First-principles data

Compound, Symmetry, Theory, Result
tetragonal AgBePO4, I-4, DFT-r2SCAN, valence-band separation Ev1 − Ev2 0.49 eV
orthorhombic NaCaVO4, Cmcm, r2SCAN shifted to the HSE06 gap, long-wavelength limit of the optical refractive index n∞ 1.84; ε_inf 3.40; refractive index at 589 nm 1.88; Δn (long-wavelength limit) 0.042; birefringence (λ = 589 nm) 0.044; Abbe number (νd) 30
orthorhombic NbRh6Zn5, Cmmm, DFT-r2SCAN, mean interband ε″ (800–2500 nm) 31
BaZnOTe, P3m1, r2SCAN+rVV10, valence-band hole effective mass within the ab plane 0.43 m_e; c-axis hole effective mass 2.1 m_e
monoclinic Cs2LiPdF6, C2/m, DFT-r2SCAN, shortest Pd–F distance 1.93 Å; shortest Li–F distance 2.01 Å; shortest Cs–F distance 3.11 Å
orthorhombic MgIr, Cmmm, DFT-r2SCAN, ε1 at 633 nm -3.2; Im(ε) at 633 nm 20
tetragonal BaAg5Cd, I-4m2, DFT-r2SCAN, occupation n_5p per Ba atom 6.0; occupied Ba 5p band center relative to the Fermi level -13.85 eV; occupation n_4d per Ag atom 9.9; occupied Ag 4d band center relative to the Fermi level -4.86 eV; occupation n_4d per Cd atom 10; occupied Cd 4d band center relative to the Fermi level -9.12 eV
tetragonal PrAuBi2, P4/nmm, r2SCAN+rVV10, interband ε2 at 3 eV 14; interband ε2 at 5 eV 6.1
tetragonal Bi2PdO4, I4cm, DFT-HSE06, computed bandgap energy 0.47 eV
tetragonal ScHfSb, I4/mmm, DFT-r2SCAN, interband ε2 at 0.5 eV 56; interband ε2 at 0.75 eV 39; interband ε2 at 1 eV 20; interband ε2 at 1.25 eV 16; interband ε2 at 1.5 eV 16; interband ε2 at 2 eV 15
rhombohedral Bi2Sn3Se6, R-3m, r2SCAN+rVV10, electron mass m* in the basal (ab) plane 0.16 m_e; effective electron mass in the c direction 1.2 m_e
rhombohedral Sc2PdAl3, R-3m, DFT-r2SCAN, avg. Bader charge (Sc) 1.45 e; avg. Bader charge (Pd) -2.71 e; avg. Bader charge (Al) -0.06 e